| crystal | symmetry | system | functional | result |
|---|---|---|---|---|
| diamond cubic Si | #227 | Mn interstitial (Mn_i), charge +1, spin 2, about C3v symmetry | PBEsol on HSE06 geometries | total manganese spin population 3.02 electrons; total silicon spin population 0.98 electrons |
| β-Si3N4 | P63/m | Mn on Si's site, charge +1, spin 1, about Cs symmetry | DD-PBE0 on HSE06 geometries | total manganese spin population 2.02 electrons; total nitrogen spin population -0.08 electrons; total silicon spin population 0.06 electrons |